Calculated properties

* Ni3Bi on amorphous HfO2: DFT (r2SCAN) (remark: a learned potential made the glass) work function of the parted electrode 4.03 eV, unrelaxed work of separation 0.346 J/m²
* Pt3Nb in contact with ZrO2: DFT (r2SCAN) (remark: a learned potential made the glass) work function of the parted electrode 4.68 eV, unrelaxed work of separation 2.22 J/m²
* FeHf on amorphous Al2O3: DFT (r2SCAN) (remark: a learned potential made the glass) work function of the parted electrode 3.48 eV, unrelaxed work of separation 3.16 J/m²
* BaHf in contact with Al2O3: DFT (r2SCAN) (remark: a learned potential made the glass) work function of the parted electrode 2.29 eV, unrelaxed work of separation 2.03 J/m²
* AlNb in contact with HfO2: DFT (r2SCAN) (remark: a learned potential made the glass) work function of the parted electrode 4.11 eV, unrelaxed work of separation 2.17 J/m²
* YZn on amorphous HfO2: DFT (r2SCAN) (remark: a learned potential made the glass) work function of the parted electrode 2.97 eV, unrelaxed work of separation 3.13 J/m²
* Co3Al in contact with Al2O3: DFT (r2SCAN) (remark: a learned potential made the glass) work function of the parted electrode 4.27 eV, unrelaxed work of separation 1.63 J/m²
* Ni3Ta on amorphous HfO2: DFT (r2SCAN) (remark: a learned potential made the glass) work function of the parted electrode 4.33 eV, unrelaxed work of separation 2.40 J/m²
* GaSc in contact with ZrO2: DFT (r2SCAN) (remark: a learned potential made the glass) work function of the parted electrode 3.17 eV, unrelaxed work of separation 3.74 J/m²
* Tc3Zr in contact with Al2O3: DFT (r2SCAN) (remark: a learned potential made the glass) work function of the parted electrode 3.86 eV, unrelaxed work of separation 2.58 J/m²
* NbPd in contact with ZrO2: DFT (r2SCAN) (remark: a learned potential made the glass) work function of the parted electrode 4.11 eV, unrelaxed work of separation 2.48 J/m²
* IrPt in contact with ZrO2: DFT (r2SCAN) (remark: a learned potential made the glass) work function of the parted electrode 5.28 eV, unrelaxed work of separation 1.66 J/m²
* PtTc in contact with Al2O3: DFT (r2SCAN) (remark: a learned potential made the glass) work function of the parted electrode 4.73 eV, unrelaxed work of separation 1.54 J/m²
* AlPd in contact with ZrO2: DFT (r2SCAN) (remark: a learned potential made the glass) work function of the parted electrode 4.33 eV, unrelaxed work of separation 1.82 J/m²
* Be3Ru on amorphous HfO2: DFT (r2SCAN) (remark: a learned potential made the glass) work function of the parted electrode 4.01 eV, unrelaxed work of separation 3.53 J/m²
* CuTc in contact with ZrO2: DFT (r2SCAN) (remark: a learned potential made the glass) work function of the parted electrode 4.18 eV, unrelaxed work of separation 1.60 J/m²
* Tl3Sn in contact with Al2O3: DFT (r2SCAN) (remark: a learned potential made the glass) work function of the parted electrode 3.56 eV, unrelaxed work of separation 0.320 J/m²
* HfSi in contact with HfO2: DFT (r2SCAN) (remark: a learned potential made the glass) work function of the parted electrode 3.59 eV, unrelaxed work of separation 2.55 J/m²
* CoRh on amorphous ZrO2: DFT (r2SCAN) (remark: a learned potential made the glass) work function of the parted electrode 4.72 eV, unrelaxed work of separation 2.12 J/m²
* Lu3Ca in contact with HfSiO4: DFT (r2SCAN) (remark: a learned potential made the glass) work function of the parted electrode 2.74 eV, unrelaxed work of separation 2.86 J/m²
* Zr3Pt in contact with Al2O3: DFT (r2SCAN) (remark: a learned potential made the glass) work function of the parted electrode 3.41 eV, unrelaxed work of separation 3.34 J/m²
* Sc3Ti in contact with Al2O3: DFT (r2SCAN) (remark: a learned potential made the glass) work function of the parted electrode 3.06 eV, unrelaxed work of separation 4.55 J/m²
* HfIn in contact with Al2O3: DFT (r2SCAN) (remark: a learned potential made the glass) work function of the parted electrode 3.95 eV, unrelaxed work of separation 1.07 J/m²
* MoTi in contact with HfO2: DFT (r2SCAN) (remark: a learned potential made the glass) work function of the parted electrode 3.71 eV, unrelaxed work of separation 3.56 J/m²
* Hf3V on amorphous HfO2: DFT (r2SCAN) (remark: a learned potential made the glass) work function of the parted electrode 3.57 eV, unrelaxed work of separation 4.09 J/m²
* Fe3Hf in contact with Al2O3: DFT (r2SCAN) (remark: a learned potential made the glass) work function of the parted electrode 3.62 eV, unrelaxed work of separation 3.06 J/m²
* IrNb on amorphous ZrO2: DFT (r2SCAN) (remark: a learned potential made the glass) work function of the parted electrode 3.93 eV, unrelaxed work of separation 3.45 J/m²
* Nb3Pb in contact with Al2O3: DFT (r2SCAN) (remark: a learned potential made the glass) work function of the parted electrode 4.19 eV, unrelaxed work of separation 0.800 J/m²
* Ir3Sn in contact with HfO2: DFT (r2SCAN) (remark: a learned potential made the glass) work function of the parted electrode 4.58 eV, unrelaxed work of separation 0.839 J/m²
* Hf3Ni on amorphous Al2O3: DFT (r2SCAN) (remark: a learned potential made the glass) work function of the parted electrode 3.49 eV, unrelaxed work of separation 3.64 J/m²
* Co3Be on amorphous ZrO2: DFT (r2SCAN) (remark: a learned potential made the glass) work function of the parted electrode 4.29 eV, unrelaxed work of separation 2.48 J/m²
* Ir3Sc on amorphous HfO2: DFT (r2SCAN) (remark: a learned potential made the glass) work function of the parted electrode 3.28 eV, unrelaxed work of separation 3.61 J/m²